Computed values

crystal, space group, functional, result
Fe₆PdPt intermetallic, Cmmm, r2SCAN, m(Pd) 0.43 μ_B; m(Pt) 0.50 μ_B
Y₂Rh₅B₄ (yttrium rhodium boride), Fmmm, r2SCAN, optical reflectivity R at 450 nm 43 %; optical reflectivity R at 550 nm 53 %; optical reflectivity R at 633 nm 56 %; optical reflectivity R at 650 nm 57 %
Ag2MgFeF7, Imma, r2SCAN+U, mean Fe spin magnetic moment including the spin polarization it induces 5 μ_B
NaLiMgSn intermetallic, F4̄3m, r2SCAN, density of states at the Fermi level with spin-orbit coupling 0.008 per eV per atom